First-principles data

Task: estimate the r2SCAN+SOC result for Ta2TiMoSi4 (#25).
Answer: DOS near EF (about ±0.2 eV) 0.402 states/eV per atom

Q: What does TM give for ZrTi5Ga2O2 (#38) (constrained to the Hf5ZrGa2O2 lattice)?
A: The DOS near EF (about ±0.2 eV) is 0.695 states/eV per atom.

Task: estimate the r2SCAN+D3(BJ)-ATM+SOC result for φ-AgIn2 (I4/mcm) (+1.5% uniaxial strain along [110], other dimensions held).
Answer: DOS near EF (about ±0.2 eV) 0.386 states/eV per atom

Task: estimate the LDA (VWN) result for CeZnIn (P63/mmc).
Answer: DOS near EF (about ±0.2 eV) 2.631 states/eV per atom, spin polarization around the Fermi energy 57.57 % and maximum local spin moment 0.554 μB

Q: What does DFT (PBEsol) give for Mg2TiVIr2Zn2 (#115)?
A: The DOS near EF (about ±0.2 eV) is 0.711 states/eV per atom, the Voigt–Reuss–Hill shear modulus is 49.12 GPa, the Hill Young's modulus EH is 133.3 GPa, the C11 is 234.6 GPa, the C12 is 94.80 GPa and the C13 is 137.5 GPa.

Task: estimate the hybrid DFT (HSE06) result for Au2CuIn4 (#166).
Answer: DOS near EF (about ±0.2 eV) 0.344 states/eV per atom

Task: estimate the PBEsol+D3 result for Au5Sn (#155) ([0001], [1-100] shear strain component = +3%).
Answer: DOS near EF (about ±0.2 eV) 0.281 states/eV per atom

Q: What does hybrid DFT (HSE06) give for PuPt2Si2 (P4/nmm) (remark: not the ground state)?
A: The DOS near EF (about ±0.2 eV) is 0.373 states/eV per atom, the spin polarization around the Fermi energy is -2.16 % and the maximum local spin moment is 4.929 μB.

Q: What does DFT (PBEsol) give for TaCu (Pm-3m)?
A: The DOS near EF (about ±0.2 eV) is 0.484 states/eV per atom.

Q: What does DFT (PBEsol) give for BaCoF6 (R-3m)?
A: The DOS near EF (about ±0.2 eV) is 0.852 states/eV per atom, the spin polarization around the Fermi energy is -99.98 % and the maximum local spin moment is 0.744 μB.

Task: estimate the DFT (LDA) result for Co2Pt2PdNi (#99) (+1.5% equibiaxial strain in (001)).
Answer: DOS near EF (about ±0.2 eV) 1.243 states/eV per atom, spin polarization around the Fermi energy -55.78 % and maximum local spin moment 1.871 μB

Q: What does DFT (r2SCAN) give for ScHfIrCo (#216) (+2% equibiaxial strain in (110))?
A: The DOS near EF (about ±0.2 eV) is 0.312 states/eV per atom, the mean magnitude of the group velocity on the Fermi surface is 5.010 10⁵ m/s, the spin polarization around the Fermi energy is 68.08 % and the maximum local spin moment is 1.464 μB.

Task: estimate the DFT (LDA) result for hexagonal close-packed ruthenium (under uniaxial strain of +0.75% in the [11-20] direction).
Answer: DOS near EF (about ±0.2 eV) 0.772 states/eV per atom, mean magnitude of the group velocity on the Fermi surface 6.734 10⁵ m/s, E(ε) − E(0) 1.029 meV per atom and σ (uniaxial, tension positive) 4.119 GPa

Q: What does DFT (r2SCAN) give for Ca2FePbO6 (#87) (constrained to the Sr2FePbO6 lattice)?
A: The DOS near EF (about ±0.2 eV) is 0.026 states/eV per atom, the spin polarization around the Fermi energy is 17.32 % and the maximum local spin moment is 3.358 μB.

Q: What does r2SCAN+rVV10 give for TiMoReS6 (#156)?
A: The DOS near EF (about ±0.2 eV) is 0.358 states/eV per atom and the maximum local spin moment is 0.384 μB.

Task: estimate the DFT (PBEsol) result for GdPd2Si2 (#139) (under uniaxial strain of -3% in the [001] direction).
Answer: DOS near EF (about ±0.2 eV) 0.496 states/eV per atom, spin polarization around the Fermi energy -12.72 %, maximum local spin moment 7.008 μB, E(ε) − E(0) 5.942 meV per atom and σ (uniaxial, tension positive) -3.518 GPa